1. reaction of HCl with GeH(SiH3)2–OH (model compound for SiGe) that cleaves the Ge–O linkage in aqueous solution, associative mechanism, 3 additional explicit waters, preformed etchant complex at 1 mol/L: ωB97M-V/SMD//B3LYP-D4 (remark: this method missed its lab check; no saddle was found, so a constrained structure stands in for it) ΔG of TS2 vs. separated reactants (Ge–O cleavage, 25 °C) -11.4 kJ/mol
2. Sb2Te3, recoiling Sb atom, tetradymite structure, bonded to 6 Te, 140-atom cell at 0 K, at r2SCAN+rVV10's lattice, kicked about 3° off [0001], 53° from pointing at a bonded neighbour, on a line that passes 2.2 Å from the Te atom 4.8 Å ahead: r2SCAN molecular dynamics greatest distance of the primary recoil atom from its original site for an initial kinetic energy of 4 eV 1.68 angstrom, greatest distance of the primary recoil atom from its original site for an initial kinetic energy of 4.38 eV 3.25 angstrom, greatest distance of the primary recoil atom from its original site for an initial kinetic energy of 4.8 eV 3.36 angstrom, greatest distance of the primary recoil atom from its original site for an initial kinetic energy of 5.76 eV 3.68 angstrom, greatest distance of the primary recoil atom from its original site for an initial kinetic energy of 6.91 eV 3.97 angstrom
3. bilayer of boron phosphide on WSSe (S-W-Se from the bottom) sliding from AbA Bc to AbA Ca stacking, stacking notation starts at the bottom, capitals mark anions, common in-plane lattice imposed on the layers: HSE06-D3(BJ) on r2SCAN+rVV10 geometries (remark: not checked against measurements; only one of the two stackings is stable, so it can't switch) shift in the vacuum electrostatic potential step, Δ(V_above − V_below) -2.0 mV, reversible 2D polarisation P⊥ (half the absolute change in perpendicular dipole moment per unit area) 0.009 pC/m
4. amorphous oxide of In and Zn in the atomic ratio 1:2, O atom (neighbours Zn at 1.94 Å (which has 4 O), Zn at 1.96 Å (3 O), In at 2.26 Å (5 O), In at 2.32 Å (6 O); 2.61 Å from the defect) at an O vacancy holding one H (charge +1; as H on metal; the missing O was bonded to 4 Zn; nearest metals Zn at 1.9 Å, Zn at 1.9 Å, Zn at 2.0 Å, Zn at 2.5 Å and Zn at 3.5 Å): r2SCAN ΔSCF (remark: not checked against measurements; a learned potential made the glass; without the cell's charged background, about 0.2 eV higher per unit of positive charge) O 1s chemical shift in binding energy, referenced to the average of all O sites in the defect-free film 0.18 eV
5. amorphous oxide of Ga and Zn in the atomic ratio 1:2, O atom (bonded to 1 Ga and 2 Zn; 3.39 Å from the defect) at interstitial H (charge -1; as H on metal; nearest metals Zn at 1.7 Å, Zn at 1.8 Å, Zn at 1.9 Å, Zn at 2.6 Å and Zn at 3.3 Å): r²SCAN (remark: such values missed their lab check; a learned potential made the glass; usually not the lowest form at this charge) oxygen-17 quadrupolar coupling C_Q 4.00 MHz, η (EFG) 0.63
6. Ir(Me-amd)(CO)2(g) + CH3OH(g) → Ir(CH3O)(CO)2(g) + HMe-amd(g), HMe-amd: N,N'-dimethylacetamidine, Me-amd: N,N'-dimethylacetamidinate: PBE0-D3(BJ)//ωB97X-D3(BJ) (remark: the same calculation in ωB97M-V missed its lab check on transition metals' reaction enthalpies) ΔrH(298 K) 125.8 kJ/mol
7. non-crystalline In–Ga–Zn oxide with [In]:[Ga]:[Zn] = 2:1:3, O atom (of a hydroxyl; neighbours Zn at 2.02 Å (which has 5 O), In at 2.17 Å (6 O), Zn at 2.18 Å (5 O); H at 0.981 Å; 0.98 Å from the defect) at interstitial H (charge +1; as a hydroxyl; nearest metals Zn at 2.4 Å, Ga at 2.4 Å, In at 2.4 Å, Zn at 2.6 Å and In at 2.7 Å): LAK ΔSCF on r2SCAN geometries (remark: a learned potential made the glass; includes a lasting rearrangement of the glass; without the cell's charged background, about 0.2 eV higher per unit of positive charge) O 1s chemical shift in binding energy, referenced to the average of all O sites in the defect-free film 1.49 eV
8. BH3 on F-precovered Ir(211) (14.6 F/nm²), cell cross-section 1.09 nm^2: optB88-vdW//rev-vdW-DF2 (remark: the same calculation in rev-vdW-DF2 missed its lab check on clean surfaces; the layer rearranges into a higher form than its reference, and a lower one may exist; the layer has a lower arrangement that the search missed) adsorption energy E_ads (negative = bound) -1.43 eV
9. ordered Hf0.5Zr0.5O2 in Pc, monoclinic, W_Hf-N_O associate, polar orthorhombic phase, Hf and Zr in alternate (001) planes, charge 0, spin 1/2, on the O site with 2 Hf and 1 Zr at a mean 2.11 Å, about C1 symmetry, nucleus: Zr with 7 O at 2.04 to 2.28 Å, 3.4 Å from the atom with the most spin: HSE06 (remark: hardly checked against measurements for such a metal; the isotropic part is numerically unsure by about 3 MHz; the isotropic part lacks core polarization) smallest-magnitude principal value of the ⁹¹Zr hyperfine tensor -15.4 MHz, zirconium-91 principal hyperfine coupling (intermediate in magnitude) -16.4 MHz, largest-magnitude principal value of the ⁹¹Zr hyperfine tensor -18.5 MHz
10. bare MgO(100) surface, ligand transfer O* + NbCl5 → O-NbCl4* + Cl*, which hands Cl to a top Mg atom (originally bonded to 5 O), 1.41 nm^2 surface supercell: rev-vdW-DF2//r2SCAN+rVV10 (remark: not checked against measurements; a higher saddle may lie on the way; the ligand ends on another atom; the saddle may be that of another motion) activation barrier relative to the adsorbed state 1.39 eV, TS energy relative to separated reactants -0.90 eV, transition-state energy relative to the final state, ETS − EFS 0.17 eV
11. amorphous oxide of In and Ga in the atomic ratio 1:2, In atom (bonded to 5 O; 3.50 Å from the defect) at an O vacancy (charge +2; the missing O was bonded to 3 Ga; nearest metals Ga at 1.9 Å, Ga at 2.1 Å, Ga at 2.4 Å, Ga at 3.1 Å and In at 3.3 Å): r²SCAN (remark: not checked against measurements; a learned potential made the glass; without the cell's charged background, about 0.2 eV higher per unit of positive charge; with the core hole its sign may differ) initial-state ΔBE(In 1s) vs. the In mean in the defect-free film -0.09 eV, In 1s BE shift (initial state only, same atom, defective minus pristine) -0.07 eV
12. non-crystalline In–Ga–Zn oxide with [In]:[Ga]:[Zn] = 2:1:2, O atom (bonded to 1 In and 2 Zn; 3.45 Å from the defect) at interstitial H (charge +1; as a hydroxyl; nearest metals Zn at 2.5 Å, In at 2.6 Å, In at 2.7 Å, Zn at 2.9 Å and In at 3.1 Å): HSE06 on r2SCAN geometries (remark: such values missed their lab check; a learned potential made the glass) oxygen-17 quadrupolar coupling C_Q 4.90 MHz